Simulation summary

We ran r²SCAN+U shifted to the HSE06 gap on CrMn3Li2O8 (C2/m) and found that its calculated offset of the absorption onset above the band gap is 0.60 eV, its threshold energy for direct absorption of 10 per micrometer is 4.22 eV, its α_direct at λ = 589 nm is 0.00 per μm and its photovoltaic efficiency limit of a 0.5 μm film from direct optical transitions is 7.5 %. When NpAg6Cl12 (R-3) is calculated with r²SCAN+U, the volume is 25.2 Å^3/atom.